Calculated properties

KMnPuS3 [Cmcm]
functional: r2SCAN+rVV10
conduction-band density-of-states effective mass: 12 m_0
conduction band effective density of states N$_{c}$ at room temperature: 1e+21 cm^-3
spacing of the two lowest conduction bands in the spin channel of the CBM: 0.00 eV
m$_{h}$*: 9.5 m_0
hole density-of-states effective mass: 9.5 m_0
300 K effective density of valence-band states N$_{V}$: 7.3e+20 cm^-3